Computed values

formula  system  method  remark  result
methylated a-SiO2 (SiOCH model) with 2.8 Si-CH3 and 1.4 OH per nm²  reaction [C4H10O3P]* + Ru(chd)(CO)3 → [C4H10O3P]Ru(chd)(CO)2* + CO (Ru(chd)(CO)3 = tricarbonyl(1,3-cyclohexadiene)ruthenium) at a full inhibitor layer of butylphosphonic acid (bound by BuPO3H2 + OH* → PC4H10O3* + H2O; 0.7 per nm²), 1.45 nm² cell, gas at 10 Pa  transition-state theory on HSE06-D3(BJ)//r2SCAN+rVV10  not checked against measurements; an unconfirmed saddle; one patch of a glass that a learned potential made; the slab may have a lower form; with estimated vibrations  activation energy for reaction out of the adsorbed state from the Arrhenius equation at 250 °C 2.56 eV; log10 of the surface reaction rate constant relative to the adsorbed state, k in s⁻¹, T = 250 °C -13.1; log10(k_rev/s⁻¹) at 250 °C 1.7; log10 of the reaction probability at 250 °C -25.1
amorphous Si3N4 with 4.3 NH2 and 4.3 NH per nm²  reaction [C2H4S2]H* + MoCl5 → [C2H4S2]MoCl4* + HCl at a full inhibitor layer of 1,2-ethanedithiol (bound by ethanedithiol + NH2* → C2H5S2* + NH3; 3.4 per nm²), 1.16 nm² cell, gas at 10 Pa  transition-state theory on HSE06-D3(BJ)//r2SCAN+rVV10  not checked against measurements; its edge-sharing tetrahedra may be unusually reactive; one patch of a glass that a learned potential made; the reference layer relaxed to a lower form; the slab has a lower form; with estimated vibrations  activation energy for reaction out of the adsorbed state from the Arrhenius equation at 400 °C 0.81 eV; log10 of the surface reaction rate constant relative to the adsorbed state, k in s⁻¹, T = 400 °C 7.2; log10(k_rev/s⁻¹) at 400 °C 7.9; log10 of the reaction probability at 400 °C -2.0